Simulation summary

## LaSc₂GaN₄ (I4̄2m, #121)
DFT (r2SCAN) results
volume: 14.4 Å³ per atom

## Hf₂Si₂SbTe (P4/nmm, #129)
r2SCAN+rVV10 results
volume: 20.8 Å³ per atom

## WNi₆Sb (P2₁/m, #11)
DFT (r2SCAN) results
volume: 12.1 Å³ per atom

## Yb₂ScTaO₆ (R3, #146)
DFT (r2SCAN) results
volume: 13.0 Å³ per atom